DFT results

According to r²SCAN, PbUO₂(SeO₃)₂ (Pmc2₁, no. 26) has a valence-band separation Ev1 − Ev2 of 0.00 eV. According to r²SCAN+rVV10, Ag₃HBr₄ (P2₁, no. 4) has a valence-band separation Ev1 − Ev2 of 0.24 eV. According to r²SCAN, Zn(OH)F (Pnma, no. 62) has a valence-band separation Ev1 − Ev2 of 0.00 eV. According to r²SCAN+rVV10, Ba4PdP2 (I-42d) has a valence-band separation Ev1 − Ev2 of 0.16 eV. According to r²SCAN, ZnCr2O7 (P21) has a valence-band separation Ev1 − Ev2 of 0.00 eV. At the r²SCAN+rVV10 level, Cs₂HfCl₈ (C2/m, no. 12) shows a valence-band separation Ev1 − Ev2 of 0.03 eV. At the r²SCAN level, BaAg2F8 (I422) shows a valence-band separation Ev1 − Ev2 of 0.10 eV. According to r²SCAN+rVV10, Ag₂CuBrCl₂ (Cmc2₁, no. 36) has a valence-band separation Ev1 − Ev2 of 0.00 eV. According to r²SCAN, SrBi₄Si₃O₁₃ (P6₃, no. 173) has a valence-band separation Ev1 − Ev2 of 0.00 eV. According to r²SCAN, MgSeO₃ (Pnma, no. 62) has a valence-band separation Ev1 − Ev2 of 0.00 eV. According to r²SCAN, Rb₂NpTa₃O₁₂ (R-3m, no. 166) has a valence-band separation Ev1 − Ev2 of 0.00 eV. At the r²SCAN+rVV10 level, Cs3NaCu2Cl6 (P-3m1) shows a valence-band separation Ev1 − Ev2 of 0.00 eV. At the r²SCAN+rVV10 level, C16H13ClO2 (P21) shows a valence-band separation Ev1 − Ev2 of 0.00 eV. At the r²SCAN level, CaY₂Si₃O₁₀ (P-1, no. 2) shows a valence-band separation Ev1 − Ev2 of 0.01 eV. According to r²SCAN+rVV10, Sr₃Al₂As₄ (C2/c, no. 15) has a valence-band separation Ev1 − Ev2 of 0.37 eV. According to r²SCAN+rVV10, FrAs4O6Cl (P6/mmm) has a valence-band separation Ev1 − Ev2 of 0.22 eV. At the r²SCAN level, Na₄MnN₃ (C2/c, no. 15) shows a valence-band separation Ev1 − Ev2 of 0.11 eV. At the r²SCAN+rVV10 level, C₂₁H₁₄O₂Se (P1, no. 1) shows a valence-band separation Ev1 − Ev2 of 0.45 eV. At the r²SCAN level, RaInIO₆ (P312, no. 149) shows a valence-band separation Ev1 − Ev2 of 0.00 eV. According to r²SCAN+rVV10, MgScInBr₆ (P312, no. 149) has a valence-band separation Ev1 − Ev2 of 1.44 eV. According to r²SCAN+rVV10, KTlSe (P2₁/m, no. 11) has a valence-band separation Ev1 − Ev2 of 0.82 eV. At the r²SCAN+rVV10 level, Na2LiIBr6 (P1) shows a valence-band separation Ev1 − Ev2 of 0.22 eV. At the r²SCAN level, ZnB₃O₄(OH)₃ (P2₁/c, no. 14) shows a valence-band separation Ev1 − Ev2 of 0.00 eV. At the r²SCAN level, La₂NbO₅ (I4/m, no. 87) shows a valence-band separation Ev1 − Ev2 of 0.71 eV.